Ni_n cluster (n = 6) on a clean wurtzite ZnO(10-10) slab, lowest-energy isomer identified, without surface reaction by rev-vdW-DF2 (remark: the same calculation in r2SCAN+rVV10 missed its lab check) -> energy per atom relative to the bulk metal 1.38 eV, E_frag (4 + 2 atoms, fragments adsorbed) 1.55 eV
6-atom Pd cluster on θ-TaN(0001) with a full layer of NH in the sites of the next N, lowest-energy isomer identified, without surface reaction by RPBE (remark: the same calculation in r2SCAN+rVV10 missed its lab check; a larger cell may hold a lower, longer shape; this method wrongly makes the bulk metal magnetic; an idealized termination) -> energy per atom relative to the bulk metal 1.41 eV
6-atom iron cluster supported on β-Si3N4(10-10) bearing 4.5 NH2 and 4.5 NH per square nanometre, lowest-energy isomer identified, without surface reaction by rev-vdW-DF2 (remark: the same calculation in r2SCAN+rVV10 missed its lab check) -> energy per atom relative to the bulk metal 1.92 eV, Eb/n relative to isolated gas-phase atoms (positive = bound) 3.12 eV
Zn3 cluster on defective freestanding 1L-MoS2, with 1 of every 16 top-face S atoms missing, lowest-energy isomer identified, without surface reaction by rev-vdW-DF2 (remark: the same calculation in r2SCAN+rVV10 missed its lab check) -> energy per atom relative to the bulk metal 0.47 eV, Eb/n relative to isolated gas-phase atoms (positive = bound) 0.63 eV
Nb_3 on clean GaN(10-10), lowest-energy isomer identified, without surface reaction by DFT (PBEsol) (remark: the same calculation in r2SCAN+rVV10 missed its lab check; the flat form isn't level) -> energy per atom relative to the bulk metal 1.82 eV
Ru_5/α-cristobalite SiO2(101), Cl coverage 4.9 per nm², lowest-energy isomer identified, without surface reaction by rev-vdW-DF2 (remark: the same calculation in r2SCAN+rVV10 missed its lab check; rests on an intact structure that is metastable against reacting with the surface; the heaped form may be barely stable, or a saddle) -> energy per atom relative to the bulk metal 3.30 eV, Eb/n relative to isolated gas-phase atoms (positive = bound) 3.86 eV, E_frag (3 + 2 atoms, fragments adsorbed) 6.19 eV
a 6-atom Mo cluster on bare monoclinic ZrO2(-111), lowest form found, unreacted with the surface by rev-vdW-DF2 (remark: the same calculation in r2SCAN+rVV10 missed its lab check) -> energy per atom relative to the bulk metal 2.15 eV, Eb/n relative to isolated gas-phase atoms (positive = bound) 4.60 eV, E_frag (4 + 2 atoms, fragments adsorbed) 3.14 eV, E_frag (3 + 3 atoms, fragments adsorbed) 3.66 eV
m-WO3(001)-supported Co_5 cluster (bare support), lowest-energy isomer identified, without surface reaction by r2SCAN+rVV10 (remark: this method missed its lab check; the reference is hcp Co, though this method puts fcc lower) -> energy per atom relative to the bulk metal 1.27 eV